DFT results

Crystal & System & Theory & Remark & Minimum Cl(molecule)–H(inhibitor) distance [Å] & h(Mo) of the precursor above the uppermost heavy atom of the unperturbed layer [Å] & net Bader charge of the adsorbed molecule [e] \\
\hline
TiN(100) (clean surface) & MoOCl4 adsorbed on a full inhibitor layer of butanethiol (bound by BuSH → C4H9S* + ½ H2; 5.6 per nm²), less one molecule per cell,, A = 1.78 nm² per cell & r²SCAN+rVV10 & it binds more strongly between the inhibitors; the adsorbed precursor is ionized, so this holds only at about one per cell; the reference layer relaxed to a lower form & 2.68 & 1.4 & -0.64 \\